Simulation summary

Q: What does DFT-PBEsol give for BaCaTi2O6 (Amm2)?
A: The electron effective mass m* is 0.67 mₑ.

Task: estimate the PET-MAD-S 1.6 (machine-learned potential) result for LuPtSn (P-62m, No. 189) (+3% (0001) biaxial strain, out-of-plane dimension fixed).
Answer: strain energy per atom 27.36 meV atom⁻¹ and mean in-plane stress σ<sub>∥</sub> (positive = tensile) 6.618 GPa